Computed values

Calculations on Sb incorporated on the Bi sublattice in Pd<sub>3</sub>Bi<sub>2</sub>S<sub>2</sub> (I2<sub>1</sub>3, no. 199) (1 in 8) with BEEF-vdW yield an average DOS within approximately ±0.4 eV of the Fermi level of 0.280 states/eV per atom.